Compound, Space group, System, expt., Functional, Result
fluorite-type CoSi2, Fm-3m, "(111) surface, 12.3 Å film", -, SevenNet-0 (machine-learned potential), surface energy γ 0.9 J m-2
AgCuO, "Cmme, no. 67", -, -, DFT (PBE), crystallographic density D_x 6.549 g/cm^3; ⟨d_NN⟩ 1.939 Å; lattice parameter a 6.065 Å; lattice constant b 7.428 Å; unit-cell parameter c 4.219 Å; average distance between Cu and its 2 nearest neighbours 1.835 Å
TaSrNO₂, "C2/m, no. 12", "Y replacing Sr (site 1 of 2), substituted fraction x = 1/8", -, DFT (PBEsol), lattice parameter a 11.34 Å; lattice constant b 7.986 Å; unit-cell parameter c 5.705 Å; average distance from the impurity site to the 12 nearest atoms 2.788 Å; lattice volume change on a per-atom basis -0.990 %
PtHfSi₂ (010) surface, "Pmc2₁, no. 26", thickness t = 6.8 Å, -, DFT (LDA), density of states within about 0.2 eV of the Fermi energy 0.711 states/eV per atom
ordered SnSe₁.₇₅S₀.₂₅, "P3m1, no. 156", "Sb replacing Se (site 3 of 3), substituted fraction x = 1/21", -, rVV10, substitution energy 1.2 eV
strontium hexaboride (110) surface, "Pm-3m, no. 221", thickness t = 8.8 Å, SrB6 (Pm-3m): work function = 2.67 eV (thermionic emitter), DFT (PBEsol), E_vac − E_F 4.9 eV
hafnium carbide (11-20) surface, "P6₃mc, no. 186", thickness t = 3.8 Å, "HfC (phase not stated): mean surface energy = 2.13 J/m² (1723 K, multiphase equilibrium)", DFT (PBEsol), surface energy γ 1.8 J m-2
β-germanium nitride (0001) surface, "P6₃/m, no. 176", thickness t = 4.7 Å, -, DFT (PBE), ionization potential 6.1 eV